Computed values

At the HSE06 level, Li2Sn2S3 (C2/m, No. 12) shows a calculated band gap of 1.6 eV.

According to r²SCAN, Sr2AuIn3 (Cm, No. 8) has a spin polarization of the current (negative for minority spin) of 0.00 %, a smallest unscreened plasma frequency for any polarisation direction of 2.91 eV, a largest principal value of the plasma frequency tensor of 4.05 eV, a ρλ product of 24.3 10⁻¹⁶ Ω m², a best-axis resistivity scaling figure of merit ρ_0 × λ of 18.9 10⁻¹⁶ Ω m² and a ρλ figure of merit along the least favorable axis of 32.7 10⁻¹⁶ Ω m².

At the r²SCAN level, a (103) slab of cadmium thiogallate (CdGa2S4) shows a γ_surf of 0.6 J/m2.

According to r2SCAN+rVV10, the (112) surface of Zn5Al2S8 (I-4m2) has a γ_surf of 0.7 J/m2.

According to r²SCAN, Y4CN (Imma, No. 74) has a formation energy of -0.8 eV/atom.

At the HSE06, on the structure from r2SCANh, of the electrons alone, at long wavelengths level, AgCu2TaS4 (P-42m, No. 111) shows a refractive index from the HSE06 hybrid functional of 2.189 and a HSE06 birefringence of 0.084.

According to DD-RSH-CAM with spin-orbit coupling, Ba3MgNb2O9 (P-3m1, No. 164) has a calculated lowest direct band-to-band transition energy minus band gap in DD-RSH-CAM of 0.23 eV.

At the r2SCAN, from the optical spectrum level, TbPt2Cu3 (P6/mmm) (wavelength: 1240, thickness: 200) shows a ħω_p (Drude) of 4.61 eV.

At the Boltzmann equation in PBEsol level, Pb2SeS (R-3m, No. 166) (temperature: 300) shows an average lattice thermal conductivity at 300 K from the Boltzmann transport equation (PBEsol) of 1.55 W/mK, a phonon thermal conductivity κ_ph in the direction where it is lowest, from the Boltzmann equation with the PBEsol functional at 300 K of 1.48 W/mK, a max/min anisotropy ratio of κ_lat at 300 K from Boltzmann transport calculations using the PBEsol functional of 1.14, a phonon ⟨Γ/ω⟩ at 300 K (PBEsol, BTE) of 6.34 % and a relative contribution of phonon coherences to the lattice thermal conductivity at 300 K (BTE, PBEsol) of 11.66 %.

According to r2SCAN+rVV10, the Er3ScS6 (30-1) surface (P21/m, No. 11) has a γ_surf of 0.9 J/m2.

At the r²SCAN level, FeAl3 (P42/mnm) shows a formation energy of -0.2 eV/atom. Experimentally, FeAl3 (C2/m) has a formation enthalpy of -25 kcal/mol (298 K).

At the r2SCANh level, MgHgSe2 (Pmn21, No. 31) shows a calculated direct gap E_g^dir of 1.40 eV, a calculated band gap with SOC of 1.34 eV, a crystallographic density D_x of 5.75 g/cm³ and an energy relative to competing phases of 11 meV per atom.

According to r²SCAN, HfMoAl (Cmcm) has a modulus of elasticity in shear of 67 GPa and a modulus of elasticity of 176 GPa.

According to HSE06, wadeite-type K2Si4O9 has a calculated direct gap E_g^dir of 7.06 eV.

According to r²SCAN, Ti6ON2 (Pnnm, No. 58) (spin-orbit: if heavy) has an electrical resistivity due to phonon scattering at 300 K in the direction of highest conductivity (r²SCAN plus any spin-orbit coupling correction) of 19.20 μΩ cm, a ρ_max/ρ_min over directions (r2SCAN, SOC-corrected where applicable) of 2.60, an electrical resistivity due to phonon scattering at 77 K in the Ziman approximation, using r2SCAN with any correction for spin-orbit interaction of 2.16 μΩ cm, a r2SCAN phonon-limited temperature coefficient of resistivity α at 300 K with any correction for spin-orbit coupling of 0.447 % per K, an electron momentum relaxation time at 300 K (Drude model) of 16.67 fs and an unscreened plasma frequency ω_p from the r²SCAN functional of 3.04 eV.

According to r²SCAN, SrCuGe3 (I4mm) has a bulk modulus K of 72 GPa.